Calculated properties

α-quartz SiO2 (P3221), oxygen-site fluorine complexed with silicon-site boron, charge -1, spin 1/2, about C1 symmetry, nucleus: F with 1 B at 1.48 Å, part of the defect, 2.1 Å from the atom with the most spin / HSE06 (remark: this charge is never the stable one; in a test radical the isotropic part was over 25% off the all-electron value) / isotropic ¹⁹F hyperfine coupling a: 1029 MHz / axial ¹⁹F hyperfine coupling b (A∥ = a + 2b): 120 MHz
2H-WSe2 (P63/mmc), titanium at an interstitial site / HSE06 (remark: a lower state may be missing; this method missed its lab check) / highest stable charge: 2 e / lowest stable charge: 0.00 e
Hf segregant at the N-terminated Cu(111)/TiN(111) coincidence interface, A = 0.66 nm² per solute, coincidence lattice of 4:3 surface meshes, azimuthal rotation 30°, TiN strained by -2.4% and -2.4% / r2SCAN (remark: this method missed its lab check; an idealized interface, with no sites tried inside the TiN; the two sides sheared, so it depends on the coverage) / Rice-Wang change in the work of separation per solute atom (negative if embrittling) (solute on the TiN fracture surface): -1.50 eV / change in the work of separation per area (solute on the TiN fracture surface): -0.36 J/m²
reactant complex (RC) of the protolysis IrCl3(g) + CH3OH(g) → Ir(CH3O)Cl2(g) + HCl(g), spin triplet / ωB97X-D3(BJ) / entropy at 298 K and 1 bar relative to the separated reactants: -157.3 J/(mol K) / total Hirshfeld charge on the first reactant's atoms: -0.28 e / net spin population on the first reactant's atoms: 1.95
asymmetric 52.2° grain boundary (5 -11 3)/(-5 -9 7) (Σ31) in fcc Rh / RPBE (remark: not checked against measurements) / grain boundary energy: 1.2 J/m²
gaseous SiH3CH2SiH2Me⁺, doublet, cation of: 1,3-disilabutane / ωB97X-D3(BJ) / Hirshfeld spin population on the CH2 group: 0.52 / Hirshfeld spin population on the SiH3 group: 0.21
Σ35 (513)[11-2] symmetric tilt grain boundary in fluorite NiSi2 / PBEsol (remark: not checked against measurements; a lower structure may exist; the cut leaves faces that lie above the crystal's plain ones) / work of separation: 2.42 J/m²
unsupported (112) nanosheet comprising 8 cationic layers of t-ZrO2 (P42/nmc), planes indexed in a 3.6 × 3.6 × 5.2 Å lattice, strained by -3% along both in-plane axes, bare surfaces / r2SCAN on r2SCAN+rVV10 geometries (remark: not checked against measurements; it may have no barrier to the lower form; only metastable) / surface energy (mean of both faces, relative to the equally strained crystal): 1.61 J/m² / energy relative to the bulk monoclinic (P21/c) phase without strain: 587.3 meV per cation / magnitude of the difference between its faces' vacuum levels: 0.00 eV
otherwise clean Si(001)-2×1, reaction SiH2Cl* → SiH2* + Cl* (decomposition of an adsorbed fragment; the group's Cl moves to a surface Si atom that is three or more bonds from its site, and its Si atom bonds to a surface Si atom that is two bonds from its site) at the two atoms of one dimer (Si-SiH2Cl and Si-Cl), 2.36 nm² cell / RPBE//r2SCAN+rVV10 (remark: not checked against measurements; a state with two lone dangling bonds may have a lower, spin-polarized form) / reaction energy: -0.28 eV
the gas-phase dissociation BH(NEt2)⁺ → BH⁺ + NEt2 / ωB97M-V//ωB97X-D3(BJ) (remark: not checked against measurements) / dissociation energy at 0 K: 8.34 eV
amorphous multicomponent oxide with In, Ga and Zn cations in a mole ratio of 4:2:3, Zn atom (bonded to 3 O; to 4 O without the defect; 3.98 Å from the defect) at interstitial H (charge -1; as H on metal; nearest metals Ga at 1.8 Å, In at 1.8 Å, Zn at 2.5 Å, In at 2.8 Å and Ga at 2.8 Å) / HSE06 on r2SCAN geometries (remark: such values missed their lab check; a learned potential made the glass; usually not the lowest form at this charge) / quadrupole coupling C_Q of ⁶⁷Zn: 46.3 MHz
elementary step H2O* + F* ⟶ HF* + OH* on F-precovered Mo(110) at 10.7 F per nm², supercell area of 1.12 nm² / harmonic transition-state theory on RPBE//rev-vdW-DF2 (remark: an adsorbed state may be short-lived; the layer has a lower arrangement that the search missed; the layer rearranges into a higher form than its reference, and a lower one may exist) / log10 of the backward rate constant in s⁻¹ (300 °C, per site at unit coverages): 12.3
the gas-phase dissociative ionization e⁻ + Hf(EtCp) → Hf + EtCp⁺ + 2 e⁻ / B2GP-PLYP-D3(BJ)//ωB97X-D3(BJ) (remark: not checked against measurements; spin-contaminated; an atom's spin-orbit lowering may be too small; a ground state's spin is unsure) / thermochemical threshold energy at 0 K: 12.09 eV
the gas-phase reaction CoH(PF3)4 → Co(PF3)4 + H / ωB97M-V//PBE0-D3(BJ) (remark: not checked against measurements) / reaction enthalpy at 298 K: 288.7 kJ/mol
aqueous conversion of [Zn(C2H5O7P2)(H2O)4]⁻ (octahedral, singlet, ligand bound by 2 phosphoryl O, protonated at alcohol O and phosphoryl O) to [Zn(C2H5O7P2)(H2O)3]⁻ (trigonal bipyramidal, singlet, ligand bound by 2 phosphoryl O, protonated at alcohol O and phosphoryl O), balanced by liquid water; ligand, in any protonation state: 1-hydroxyethane-1,1-diphosphonate / r2SCAN-D4/SMD//B3LYP-D4 with no outer waters (remark: not checked against measurements) / standard Gibbs energy change at 25 °C: 9.9 kJ/mol
NbH3Cp adsorbed on Si-terminated NbSi2(10-12) / rev-vdW-DF2 (remark: this method missed its lab check; the surface itself rearranges) / formation energy (against Nb(s), CH4(g) and H2(g)): 2.78 eV
electron attachment to an isolated Pt(OH)2 molecule with dissociation into neutral Pt(OH) and the OH⁻ anion / PBE0-D3(BJ)//ωB97X-D3(BJ) (remark: not checked against measurements; a ground state's spin is unsure) / thermochemical threshold energy at 0 K: 1.93 eV
polar orthorhombic (Pca21) ZrO2 with La on 6.25% of the cation sites and Ta on 6.25% of the cation sites, stress-free, one quasi-random Zr28La2Ta2O64 cell, uniform polarization reversal through the tetragonal structure / r2SCAN+rVV10 (remark: this method missed its lab check; probably an upper bound; real films switch at far lower fields) / intrinsic coercive field from the path's steepest slope (forward): 9.3 MV/cm / intrinsic coercive field from the path's steepest slope (backward): 7.7 MV/cm
gas-phase fragmentation Pt(PF3)⁺ → PF3⁺ + Pt / ωB97M-V//ωB97X-D3(BJ) (remark: not checked against measurements; includes a large, rough spin-orbit shift; unsure, as CCSD(T) disagrees; a ground state's spin is unsure) / dissociation energy at 0 K: 5.52 eV
amorphous Ga-Zn mixed oxide with a molar Ga-to-Zn ratio of 5:1, Ga atom (neighbours O at 1.84, 1.93, 1.93, 1.94 and 2.15 Å; nearest metal Ga at 2.87 Å; 2.54 Å from the defect) at interstitial H (charge 0; as H on metal; nearest metals Zn at 1.8 Å, Zn at 2.3 Å, Ga at 2.5 Å, Ga at 2.9 Å and Ga at 3.1 Å) / r2SCAN (remark: a learned potential made the glass; this method's Ga and In couplings were 30 to 70% too small in two measured radicals; the isotropic part lacks core polarization; this form is never the stable one in HSE06) / isotropic ⁶⁹Ga hyperfine coupling: -26.8 MHz / principal ⁶⁹Ga hyperfine value (smallest in size): -26.0 MHz / principal ⁶⁹Ga hyperfine value (middle in size): -26.8 MHz / principal ⁶⁹Ga hyperfine value (largest in size): -27.6 MHz
2H-AlN, aluminum-site phosphorus, defect charge q = 0, n_def = 1 × 10^20 cm^-3, T = 300 K, RTA solution / PBEsol (partly with r2SCAN force constants) + T-matrix and Boltzmann transport (remark: the same calculation in r2SCAN missed its lab check) / phonon frequency (below which 50% of the heat is carried): 4.9 THz / phonon mean free path (below which 50% of the heat is carried): 120 nm
dissociation of adsorbed CH3C(CH2)CH2 into adsorbed trimethylenemethane and H on Cu(111), tmm: trimethylenemethane / non-spin-polarized r2SCAN+rVV10//rev-vdW-DF2 in VASP (remark: the same calculation in rev-vdW-DF2 missed its lab check; these minima needn't be the lowest) / forward barrier from the local minimum just before the transition state: 0.957 eV / reverse barrier from the local minimum just after the transition state: 0.491 eV
amorphous InGaZnO4 of low density (4.75 g/cm³), Zn atom (bonded to 4 O; 3.15 Å from the defect) at an O vacancy holding one H (charge +1; as H on metal; the missing O was bonded to 1 In and 3 Zn; nearest metals Zn at 1.9 Å, In at 1.9 Å, Zn at 2.0 Å, Zn at 3.1 Å and Zn at 3.2 Å) / LAK on r2SCAN geometries (remark: such values missed their lab check; a learned potential made the glass) / quadrupole coupling C_Q of ⁶⁷Zn: -8.4 MHz
fluorine substituted on the oxygen site at the 180° domain wall on (100) in ferroelectric Pca2_1 HfO2, with the tetragonal pattern reversed and the polar layers in register, charge +1, defect at (0.25, 0.75, 0.25) of the non-polar parent's cell, 3-fold O site, one defect per 51 Å² of wall, wall moving with oxygen crossing the cation plane / r2SCAN+rVV10 (remark: not checked against measurements; the wall slides freely from some places; uncorrected for its images' field, which can attract the wall) / highest overall climb for the wall to pass the defect (easier direction): 0.407 eV / highest overall climb for the wall to pass the defect (harder direction): 0.409 eV
wurtzite GaN with Ca on 8.33% of the cation sites and Sn on 8.33% of the cation sites, stress-free, one quasi-random Ga40Ca4Sn4N48 cell / r2SCAN (remark: not checked against measurements) / lattice constant a: 3.260 Å / lattice constant c: 5.270 Å
gaseous PO2Cl⁻, doublet, anion of: chlorodioxophosphorus / ωB97X-D3(BJ) / zero-point energy: 0.234 eV
Pd13Ga5 (C2/m), r2SCAN structure, axes b < c < a / PBEsol + Boltzmann transport with a constant mean free path (remark: the same calculation in r2SCAN missed its lab check) / apparent carrier density from the size of the mean Hall coefficient at 295 K: 2.46 ×10²² cm⁻³ / Hall mobility at 295 K per nm of mean free path: 1.14 cm²/(V s)
slab model of the antipolar orthorhombic Pbca HfO2 (001) surface (free-standing, 6 cation layers), planes indexed in a 10.0 × 5.2 × 5.0 Å lattice, strained by +3% along both in-plane axes, bare surfaces / r2SCAN+rVV10 (remark: not checked against measurements; the k-mesh can miss a band edge) / ionisation energy (mean of both faces): 8.09 eV / electron affinity (mean of both faces): 3.70 eV / calculated band gap (counting any surface states): 4.39 eV
a free-standing (001) film of 6 cation layers cut from anatase (I41/amd) TiO2, 2×2 cell, with 1 × (O replaced by 2 F) on each face per 57 Å² cell / PBEsol on r2SCAN+rVV10 geometries (remark: not checked against measurements; these methods wrongly put other TiO2 phases below rutile) / energy relative to the bulk rutile (P42/mnm) phase and free HF and H2O at 0 K: 88.5 meV per cation / energy of the crystal that it was cut from relative to the bulk rutile (P42/mnm) phase: -63.4 meV per cation
oxygen vacancy (V_O) in amorphous indium gallium zinc oxide with In:Ga:Zn = 1:4:1, sample #5, 174 atoms / r2SCAN + transition-state theory (remark: a learned potential made the glass; not checked against measurements) / log10 of the defect's diffusivity in cm²/s (charge +2, at 100 °C): -19.1 / log10 of the defect's diffusivity in cm²/s (charge +2, at 200 °C): -15.5 / log10 of the defect's diffusivity in cm²/s (charge +2, at 300 °C): -13.2 / log10 of the defect's diffusivity in cm²/s (charge +2, at 400 °C): -11.5
reaction Pt(PF3)4(g) + 2 SiH3Cl(g) → PtSi(s) + 4 PF3(g) + SiCl2(g) + 3 H2(g) / r2SCAN+rVV10//rev-vdW-DF2 (remark: this method missed its lab check, putting depositions too far uphill) / electronic reaction energy: 2.63 eV / reaction free energy with each gas at 1 bar (200 °C): -1.14 eV / reaction free energy with each gas at 1 bar (300 °C): -1.84 eV / reaction free energy with each gas at 1 bar (400 °C): -2.53 eV
Heusler MgNi2In, J ∥ [10-1] on (111), single crystal, Fuchs-Sondheimer-type diffuse surfaces with p = 0 / r2SCAN + a Boltzmann size-effect model (remark: not checked against measurements; its bulk resistivity comes from a calculation that missed its lab check) / square-wire resistivity at 295 K (5 nm wide): 24.0 μΩ cm / square-wire resistivity at 295 K (10 nm wide): 15.3 μΩ cm / square-wire resistivity at 295 K (20 nm wide): 10.8 μΩ cm